Computed values

With ωB97M-V//ωB97X-D3(BJ), we obtain for gaseous GeH2(NHMe2) (name: (dimethylamine)dihydridogermanium) a Ge 4p share of the extra electron's orbital in the fragmented anion of 99 % and a root-mean-square radius of the extra electron's orbital in the fragmented anion of 2.0 Å.